Simulation summary

Crystal; Space group; System; expt.; Functional; Result
stishovite (SiO₂); -; (110) surface, 5.9 Å slab; SiO2 (amorphous): ionisation energy = 9.4 eV; PBE+D3; E_vac − E_VBM 8.14 eV
HfSiSn₂O₈; Immm; -; -; SevenNet-0 (machine-learned potential); enthalpy of formation -2.31 eV per atom